Simulation summary

| Compound | Symmetry | System | observed | Method | Result |
|---|---|---|---|---|---|
| CaAl2Te4 (calcium aluminum telluride) | I422 | - | - | r2SCAN+rVV10 | density 4.58 g/cm³; energy relative to the most stable decomposition products 27 meV atom⁻¹; atomization energy per atom 3.72 eV/atom |
| LiPN2 | I-42d | - | - | r²SCAN | density 2.95 g/cm³; atomization energy per atom 4.60 eV/atom |
| Mn2OCN2 | C2 | - | - | r²SCAN | density 4.08 g/cm³; atomization energy per atom 5.21 eV/atom |
| USb2O6 | C2/m | - | - | r2SCAN+D4 | density 7.17 g/cm³; energy relative to the most stable decomposition products 10 meV atom⁻¹ |
| IrVO4 (iridium vanadium oxide) | P2/c | - | - | r²SCAN | density 8.48 g/cm³; energy relative to the most stable decomposition products 65 meV atom⁻¹; atomization energy per atom 5.60 eV/atom |
| PtBi2I | R-3m | no spin | - | r²SCAN | density 10.02 g/cm³; atomization energy per atom 3.19 eV/atom; Fermi-level density of states 0.43 per eV per atom |
| HfGeTe4 | Cmc21 | - | density 7.35 g/cm³ (orthorhombic, 113 K, X-ray density) | PBE | density 6.59 g/cm³; energy relative to the most stable decomposition products -7 meV atom⁻¹; atomization energy per atom 3.76 eV/atom |
| Ar2AgVF6 | Fm-3m | - | - | r²SCAN | density 3.64 g/cm³; energy relative to the most stable decomposition products 34 meV atom⁻¹; atomization energy per atom 3.30 eV/atom |